Calculated properties

S1 Se2 Zn3 [No. 119]
functional: PBEsol
polycrystalline shear modulus in the Voigt-Reuss-Hill approximation: 30.60 GPa
modulus of elasticity (Hill average): 80.07 GPa
Voigt-Reuss-Hill Poisson ratio ν_VRH: 0.308
isotropic aggregate V_P: 4.692 km/s
S-wave velocity of the polycrystalline material: 2.470 km/s
elastic-constant Debye temperature T_D: 296.6 K

MnCo3 [I4/mmm], (100) surface, 3.5 Å film
functional: HSE06
remark: doubtful
vacuum work function: 3.91 eV

Ag1 Mg1 Rb1 Te2, (100)-cut slab, about 9 Å thick, with Se for the outermost Te
functional: LDA+SOC
calculated bandgap energy: 1.07 eV

Cd1 Mg2 Mn1 S2 Te2 [No. 8]
functional: PBEsol
largest atomic spin magnetic moment: 4.215 Bohr magnetons
excess enthalpy over a mechanical mixture of Pmc21 MgCdSTe and Pmc21 MgMnSTe: -4.83 meV per atom

B2 Mo2 V1 [No. 127], (101) facet, 5.5 Å film
functional: HSE06
calculated bandgap energy: 0.00 eV

ramsdellite titanium(IV) oxide, Y_Ti, 1 in 8
functional: HSE06
calculated width of the largest electronic gap close to E_F: 2.568 eV
calculated HOMO-LUMO gap: 2.568 eV
cell spin magnetic moment: 1 Bohr magnetons
largest atomic spin magnetic moment: 0.786 Bohr magnetons
expt.: undoped TiO2 (phase not stated): band gap = 3.0 eV (298 K)

Se6 Ta1 Zr2 [No. 148]
functional: HSE06+D3(BJ)
density of states within about 0.4 eV of the Fermi energy: 0.327 states/eV per atom

Ni1 Pt1 Zn3 [No. 15]
functional: LDA
remark: doubtful: it includes the strain energy of another functional's geometry
heat of formation: -0.35 eV atom⁻¹

Br5 In1 Tl4 [No. 87], (110) facet, 22.0 Å film
functional: vdW-DF2
ionization potential (IP): 5.26 eV

Cl4 Li1 Tl1 [No. 12], 2D sheet, 3 layers
functional: LDA
electron effective mass m*: 0.50 m_e

Zr3GeN2 [P63/mmc], Hf substituting for Zr (3-fold site), 1 in 18
functional: r2SCAN
density of states within about 0.4 eV of the Fermi energy: 0.331 states/eV per atom

Ge2 In1 O7 Sc1 [No. 5], Ca_Sc, 1 in 4
functional: PBEsol
energy of substitution: 3.65 eV